First-principles data

At the BEEF-vdW level, the (0 1 0) surface plane of orthorhombic CuY₂Ge₆ (#38) (t_film = 8.0 Å) shows an average DOS within approximately ±0.2 eV of the Fermi level of 0.379 states/eV per atom. According to LDA, neutral v_N in tetragonal Al₄CN₂O (#121) (40-atom supercell, elemental reference states) (remark: doubtful: it includes the strain energy of another functional's geometry) has an E_f of 5.99 eV.